Calculated properties

At the HSE06 + one-dimensional multiphonon theory level, a Cu substitutional on Si in sinoite (Si2N2O) (spin-polarized, total moment 2 μB at charge state -1 and 1 μB at charge state -2) (remark: from an extrapolated curve; other routes probably dominate; depends on where the coupling is taken; such values missed their lab check badly, and real capture can be far faster) shows a σ_p(T = 300 K) for direct multiphonon capture of a hole at a defect of charge -2 of 1.8e-20 cm², a σ_p(T = 150 K) for direct multiphonon capture of a hole at a defect of charge -2 of 1.7e-20 cm², a σ_p(T = 450 K) for direct multiphonon capture of a hole at a defect of charge -2 of 3.9e-20 cm², a hole capture coefficient C_p at 300 K by direct multiphonon capture, initial charge state -2 of 1.4e-13 cm³/s and an E_a of the hole-capture cross-section σ_p(T) around 300 K (initial charge state q = -2) of 0.03 eV.

According to HISS + one-dimensional multiphonon theory with HSE06 coupling, N on O's site next to a vacancy of O in α-Al2O3 in R-3c (net spin 1 μB at charge 0 and 0 μB at charge -1) (remark: such values missed their lab check badly, and real capture can be far faster) has a σ_n(T = 300 K) for direct multiphonon capture of an electron at a defect of charge 0 of 4e-21 cm².

At the DD-r2SCAN + one-dimensional multiphonon theory with HSE06 coupling level, the H-C pair (H(i)–C(O)) in HfZrO4 in Pc (1Hf+2Zr-coordinated O site (mean 2.11 Å), net spin polarization 0 μB in the +3 charge state and 1 μB in the +2 charge state, +2 state taken in its metastable configuration) (remark: it has rearranged away from the named sites; one charge is never the lowest (negative U); the carrier changes its orbital on the way; the host also self-traps holes; depends on where the coupling is taken; such values missed their lab check badly, and real capture can be far faster) shows a σ_p(T = 300 K) for direct multiphonon capture of a hole at a defect of charge +2 of 6.9e-20 cm².

At the r2SCAN + one-dimensional multiphonon theory with HSE06 coupling level, the vacancy-Zn pair (Va(Ga)–Zn(Ga)) in wurtzite GaN (total magnetic moment 2 μB for q = -2 and 1 μB for q = -3, metastable configuration at q = -3) (remark: the pair isn't bound at some charges; from an extrapolated curve; other routes probably dominate; such values missed their lab check badly, and real capture can be far faster) shows a σ_p(T = 300 K) for direct multiphonon capture of a hole at a defect of charge -3 of 9.4e-23 cm².

According to DD-r2SCAN + one-dimensional multiphonon theory with HSE06 coupling, interstitial C next to interstitial C in 4H-SiC in P63mc (net spin 1 μB at charge +1 and 0 μB at charge 0) (remark: other routes probably dominate; such values missed their lab check badly, and real capture can be far faster) has a σ_n(T = 300 K) for direct multiphonon capture of an electron at a defect of charge +1 of 7.7e-24 cm².

At the HSE06 + one-dimensional multiphonon theory level, Au on Ti's site in tetragonal SrTiO3 in I4/mcm (net spin 1 μB at charge 0 and 0 μB at charge -1) (remark: one charge is never the lowest (negative U); depends on the cell's size; may include a distortion of the host itself; such values missed their lab check badly, and real capture can be far faster) shows a σ_n(T = 300 K) for direct multiphonon capture of an electron at a defect of charge 0 of 1.3e-15 cm², a σ_n(T = 150 K) for direct multiphonon capture of an electron at a defect of charge 0 of 1.5e-15 cm², a σ_n(T = 450 K) for direct multiphonon capture of an electron at a defect of charge 0 of 1.2e-15 cm², a direct multiphonon rate coefficient for electron capture at T = 300 K into the defect with initial charge q = 0 of 1.5e-08 cm³/s and an activation energy of the electron capture cross-section near 300 K, charge state 0 of -0.01 eV.

At the HSE06 + one-dimensional multiphonon theory level, a Zn substitutional on In in c-In2O3 (In site type: 6 × O at mean 2.19 Å, spin polarization 1 μB at q = 0 and 0 μB at q = -1, metastable minimum used for q = 0) (remark: the same atoms are lower as another defect; other routes probably dominate; such values missed their lab check badly, and real capture can be far faster) shows a σ_n(T = 300 K) for direct multiphonon capture of an electron at a defect of charge 0 of 2.6e-20 cm², a σ_n(T = 150 K) for direct multiphonon capture of an electron at a defect of charge 0 of 1.5e-20 cm², a σ_n(T = 450 K) for direct multiphonon capture of an electron at a defect of charge 0 of 3.3e-20 cm², a direct multiphonon rate coefficient for electron capture at T = 300 K into the defect with initial charge q = 0 of 6.4e-13 cm³/s and an activation energy of the electron capture cross-section near 300 K, charge state 0 of 0.02 eV.

At the r2SCAN + one-dimensional multiphonon theory with HSE06 coupling level, the vacancy-C pair (Va(N)–C(Si)) in beta-Si3N4 (N site type: 3 × Si at mean 1.74 Å, spin polarization 0 μB at q = -1 and 1 μB at q = -2, metastable minimum used for q = -1) (remark: depends on where the coupling is taken; such values missed their lab check badly, and real capture can be far faster) shows a σ_n(T = 300 K) for direct multiphonon capture of an electron at a defect of charge -1 of 3e-20 cm².

At the r2SCAN + one-dimensional multiphonon theory with HSE06 coupling level, a C interstitial in c-Si (spin-polarized, total moment 1 μB at charge state +1 and 0 μB at charge state 0) (remark: from an extrapolated curve; other routes probably dominate; such values missed their lab check badly, and real capture can be far faster) shows a σ_p(T = 300 K) for direct multiphonon capture of a hole at a defect of charge 0 of 6.8e-15 cm².

According to r2SCAN + one-dimensional multiphonon theory with HSE06 coupling, S on O's site in rutile SnO2 in P42/mnm (net spin 1 μB at charge +1 and 0 μB at charge 0) (remark: one charge is never the lowest (negative U); other routes probably dominate; depends on where the coupling is taken; such values missed their lab check badly, and real capture can be far faster) has a σ_n(T = 300 K) for direct multiphonon capture of an electron at a defect of charge +1 of 7.6e-20 cm².

According to r2SCAN + one-dimensional multiphonon theory with HSE06 coupling, a N substitutional on O in Cu2O in Pn-3m (spin-polarized, total moment 1 μB at charge state 0 and 0 μB at charge state -1) (remark: from an extrapolated curve; other routes probably dominate; such values missed their lab check badly, and real capture can be far faster) has a σ_p(T = 300 K) for direct multiphonon capture of a hole at a defect of charge -1 of 8.5e-16 cm².

According to DD-r2SCAN + one-dimensional multiphonon theory with HSE06 coupling, an As substitutional on Se in cubic ZnSe (spin-polarized, total moment 1 μB at charge state 0 and 0 μB at charge state -1) (remark: the carrier changes its orbital on the way; from an extrapolated curve; such values missed their lab check badly, and real capture can be far faster) has a σ_p(T = 300 K) for direct multiphonon capture of a hole at a defect of charge -1 of 6.8e-15 cm².

At the r2SCAN + one-dimensional multiphonon theory with HSE06 coupling level, a H interstitial in rock-salt MgO (spin-polarized, total moment 1 μB at charge state 0 and 0 μB at charge state -1) (remark: one charge is never the lowest (negative U); such values missed their lab check badly, and real capture can be far faster) shows a σ_n(T = 300 K) for direct multiphonon capture of an electron at a defect of charge 0 of 5.2e-14 cm².

According to HISS + one-dimensional multiphonon theory with HSE06 coupling, the Sn-N pair (Sn(Ga)–N(O)) in InGaZnO4 in P2/m (cation-ordered cell, O site with 2 Ga + 2 Zn neighbours and average bond length 2.03 Å, M = 1 μB at charge +3, M = 0 μB at charge +2) (remark: one charge is never the lowest (negative U); the pair isn't bound at some charges; the repulsion is overstated; such values missed their lab check badly, and real capture can be far faster) has a σ_p(T = 300 K) for direct multiphonon capture of a hole at a defect of charge +2 of 6.9e-21 cm².

According to HSE06 + one-dimensional multiphonon theory, the vacancy-Sc pair (Va(Al)–Sc(Al)) in wurtzite AlN (spin-polarized, total moment 3 μB at charge state 0 and 2 μB at charge state -1) (remark: the spin is unsure; other routes probably dominate; depends on where the coupling is taken; such values missed their lab check badly, and real capture can be far faster) has a σ_p(T = 300 K) for direct multiphonon capture of a hole at a defect of charge -1 of 2.8e-18 cm², a σ_p(T = 150 K) for direct multiphonon capture of a hole at a defect of charge -1 of 3.3e-18 cm², a σ_p(T = 450 K) for direct multiphonon capture of a hole at a defect of charge -1 of 3.9e-18 cm², a hole capture coefficient C_p at 300 K by direct multiphonon capture, initial charge state -1 of 2.6e-11 cm³/s and an E_a of the hole-capture cross-section σ_p(T) around 300 K (initial charge state q = -1) of 0.01 eV.

According to DD-r2SCAN + one-dimensional multiphonon theory with HSE06 coupling, a Cu substitutional on Zn in zincite (ZnO) (spin-polarized, total moment 2 μB at charge state +1 and 1 μB at charge state 0) (remark: from an extrapolated curve; such values missed their lab check badly, and real capture can be far faster) has a σ_p(T = 300 K) for direct multiphonon capture of a hole at a defect of charge 0 of 1.8e-14 cm².

At the HISS + one-dimensional multiphonon theory with HSE06 coupling level, a F substitutional on O in bromellite (BeO) (total magnetic moment 1 μB for q = -2 and 0 μB for q = -3, metastable configuration at q = -2) (remark: it has rearranged away from the named sites; one charge is never the lowest (negative U); one vibration describes it poorly; the repulsion is overstated; depends on where the coupling is taken; such values missed their lab check badly, and real capture can be far faster) shows a σ_n(T = 300 K) for direct multiphonon capture of an electron at a defect of charge -2 of 2.8e-20 cm².

According to HSE06 + one-dimensional multiphonon theory, the vacancy-Hf pair (Va(Ga)–Hf(Ga)) in monoclinic Ga2O3 (4-fold O-coordinated Ga site (mean distance 1.84 Å) and 4-fold O-coordinated Ga site (mean distance 1.84 Å), total magnetic moment 2 μB for q = 0 and 1 μB for q = -1) (remark: it has rearranged away from the named sites; one charge is never the lowest (negative U); the carrier changes its orbital on the way; from an extrapolated curve; such values missed their lab check badly, and real capture can be far faster) has a σ_n(T = 300 K) for direct multiphonon capture of an electron at a defect of charge 0 of 4.9e-18 cm², a σ_n(T = 150 K) for direct multiphonon capture of an electron at a defect of charge 0 of 2e-18 cm², a σ_n(T = 450 K) for direct multiphonon capture of an electron at a defect of charge 0 of 1.1e-17 cm², a direct multiphonon rate coefficient for electron capture at T = 300 K into the defect with initial charge q = 0 of 1.1e-10 cm³/s and an activation energy of the electron capture cross-section near 300 K, charge state 0 of 0.05 eV.

According to DD-r2SCAN + one-dimensional multiphonon theory with HSE06 coupling, a Co substitutional on Ti in rutile (TiO2) (spin-polarized, total moment 2 μB at charge state +1 and 1 μB at charge state 0) (remark: one charge is never the lowest (negative U); the same atoms are lower as another defect; depends on the cell's size; the host also self-traps holes; from an extrapolated curve; such values missed their lab check badly, and real capture can be far faster) has a σ_p(T = 300 K) for direct multiphonon capture of a hole at a defect of charge 0 of 3.5e-15 cm².

At the HSE06 + one-dimensional multiphonon theory level, an Ag substitutional on Si in alpha-quartz SiO2 (spin-polarized, total moment 1 μB at charge state 0 and 0 μB at charge state -1) (remark: a lower electronic state was found; from an extrapolated curve; near or past the s-wave limit, so it only shows fast capture; depends on where the coupling is taken; such values missed their lab check badly, and real capture can be far faster) shows a σ_p(T = 300 K) for direct multiphonon capture of a hole at a defect of charge -1 of 2.9e-14 cm², a σ_p(T = 150 K) for direct multiphonon capture of a hole at a defect of charge -1 of 3.7e-14 cm², a σ_p(T = 450 K) for direct multiphonon capture of a hole at a defect of charge -1 of 3.3e-14 cm², a hole capture coefficient C_p at 300 K by direct multiphonon capture, initial charge state -1 of 1.6e-07 cm³/s and an E_a of the hole-capture cross-section σ_p(T) around 300 K (initial charge state q = -1) of 0.00 eV.

According to r2SCAN + one-dimensional multiphonon theory with HSE06 coupling, Pt on Zr's site in monoclinic ZrO2 in P21/c (net spin 2 μB at charge +2 and 1 μB at charge +1) (remark: the same atoms are lower as another defect; one charge would lose its carrier to a band; the host also self-traps holes; from an extrapolated curve; other routes probably dominate; such values missed their lab check badly, and real capture can be far faster) has a σ_p(T = 300 K) for direct multiphonon capture of a hole at a defect of charge +1 of 1.1e-22 cm².

According to HISS + one-dimensional multiphonon theory with HSE06 coupling, a C substitutional on La in A-type La2O3 (total magnetic moment 1 μB for q = 0 and 0 μB for q = -1, metastable configuration at q = 0) (remark: it has rearranged away from the named sites; one charge is never the lowest (negative U); one vibration describes it poorly; the host also self-traps holes; other routes probably dominate; such values missed their lab check badly, and real capture can be far faster) has a σ_p(T = 300 K) for direct multiphonon capture of a hole at a defect of charge -1 of 1.4e-17 cm².

According to HSE06 + one-dimensional multiphonon theory, the Si-C pair (Si(Hf)–C(O)) in monoclinic HfO2 (O site type: 4 × Hf at mean 2.20 Å, spin polarization 0 μB at q = +2 and 1 μB at q = +1, metastable minimum used for q = +2) (remark: it has rearranged away from the named sites; one charge is never the lowest (negative U); the host also self-traps holes; such values missed their lab check badly, and real capture can be far faster) has a σ_p(T = 300 K) for direct multiphonon capture of a hole at a defect of charge +1 of 4.6e-21 cm², a σ_p(T = 150 K) for direct multiphonon capture of a hole at a defect of charge +1 of 1.3e-22 cm², a σ_p(T = 450 K) for direct multiphonon capture of a hole at a defect of charge +1 of 4.4e-20 cm², a hole capture coefficient C_p at 300 K by direct multiphonon capture, initial charge state +1 of 3e-14 cm³/s and an E_a of the hole-capture cross-section σ_p(T) around 300 K (initial charge state q = +1) of 0.14 eV.

According to r2SCAN + one-dimensional multiphonon theory with HSE06 coupling, a P self-interstitial in zinc-blende GaP (total magnetic moment 0 μB for q = +1 and 1 μB for q = 0, metastable configuration at q = 0) (remark: the carrier changes its orbital on the way; from an extrapolated curve; other routes probably dominate; near or past the s-wave limit, so it only shows fast capture; such values missed their lab check badly, and real capture can be far faster) has a σ_n(T = 300 K) for direct multiphonon capture of an electron at a defect of charge +1 of 2.1e-13 cm².

At the HISS + one-dimensional multiphonon theory with HSE06 coupling level, Bi on Y's site in cubic Y2O3 in Ia-3 (on the Y site with 6 O neighbours at a mean 2.28 Å, net spin 1 μB at charge -1 and 0 μB at charge -2, in a metastable form at charge -2) (remark: one charge is never the lowest (negative U); such values missed their lab check badly, and real capture can be far faster) shows a σ_n(T = 300 K) for direct multiphonon capture of an electron at a defect of charge -1 of 4.4e-17 cm².

At the r2SCAN + one-dimensional multiphonon theory with HSE06 coupling level, N on S's site in zinc-blende ZnS in F-43m (net spin 1 μB at charge 0 and 0 μB at charge -1) (remark: one vibration describes it poorly; one charge would lose its carrier to a band; other routes probably dominate; such values missed their lab check badly, and real capture can be far faster) shows a σ_n(T = 300 K) for direct multiphonon capture of an electron at a defect of charge 0 of 7.3e-24 cm².